Simulation summary

Calculations on Al3BP4 (R3m) with SCAN yield an effective mass of electrons of 0.36 m0.
Calculations on delta′-Ti2N (I41/amd) (-3% biaxial strain in the (001) plane) with PBE yield an a-axis lattice constant of 4.024 Å, a unit-cell edge length c of 9.029 Å, a ρ_calc of 4.986 g/cm^3, an average nearest-neighbor distance ⟨dNN⟩ of 2.020 Å, a min. N–1NN distance of 2.020 Å and a longest N bond length in the first coordination shell of 2.076 Å. In the lab, unstrained Ti2N (P42/mnm) shows a density of 4.913 g/cm³ (X-ray density). In the lab, unstrained Ti2N (δ', I41/amd) shows a = 4.14, c = 8.805 Å (298 K, nominal composition, outside single-phase range).
Calculations on Co2PtRuSi8 (Pmmm) (under 12 GPa) with r2SCAN yield a mean density of states in a window of roughly ±0.4 eV centred on EF of 0.261 states/eV per atom.
Calculations on AsBrSn (P3m1) with HSE06@PBE yield a theoretical minimum direct band gap of 1.456 eV.
With AM05, we obtain for AgZr3 (Pm-3m) (remark: without LO-TO splitting) a highest Γ-point phonon frequency of 201 1/cm.
Calculations on Rb6AuCuO2 (P-6m2) (+3.6% biaxial strain in the (0001) plane) with PBEsol yield a mean atomic volume of 35.7 Å3/atom.
Calculations on a sheet of BiInSe3 (-1.6% biaxial strain in its plane) with HSE06@PBE yield a theoretical minimum direct band gap of 2.113 eV.
Calculations on Mg3Ag4In (R-3m) (+1% biaxial strain in the (0001) plane, other dimensions held) with SevenNet-l3i5 (machine-learned potential) yield a strain-induced change in total energy of 1.719 meV atom⁻¹ and a mean in-plane stress σ∥ (positive = tensile) of 1.392 GPa.
With r2SCAN, we obtain for Bi2Ge2STe4 (Cm) (remark: doubtful: the result may have an error that comes from the set-up or the analysis) an avg. 1NN shell distance (Bi site) of 3.101 Å.
With PBE, we obtain for CCr2N (P4/mmm) a mean atomic volume of 8.7 Å3/atom.
With PBEsol, we obtain for WTeMo2O12 (Cm) (-0.5% biaxial strain in the (001) plane) a longest W bond length in the first coordination shell of 2.103 Å and a strain perpendicular to the (001) plane of 0.301 %.
With PBEsol, we obtain for CoNiAl3 (R3m) (-3% biaxial strain in the (0001) plane, other dimensions held) an average nearest-neighbor distance ⟨dNN⟩ of 2.458 Å, a min. Co–1NN distance of 2.410 Å and a longest Co bond length in the first coordination shell of 2.645 Å.